Simulation summary

| compound | space group | functional | remark | result | experiment |
|---|---|---|---|---|---|
| Li8HfO6 | R-3 | PBEsol | doubtful | electron effective mass m* 1.49 m₀ | - |
| wurtzite CdO | - | PBEsol | - | stiffness matrix element C44 17.85 GPa; isotropic Poisson ratio (VRH) 0.425; aggregate compressional wave velocity V_P 4.361 km s⁻¹; transverse wave speed c_T in a polycrystalline solid 1.575 km s⁻¹; θ_D from elastic constants 210.0 K | CdO (NaCl structure, Fm-3m): Debye temperature 255 K (diffraction, neutral-atom scattering factors, X-ray Debye-Waller factors) |